DFT results

When cyclo[CCHCHCHCHCH](ads) → cyclo[CCCHCHCHCH](ads) + H(ads) over Si-terminated Mo3Si (110) is calculated with optB88-vdW//rev-vdW-DF2 (remark: the same calculation in rev-vdW-DF2 missed its lab check), the reaction barrier measured from the adsorbed reactant is 0.81 eV.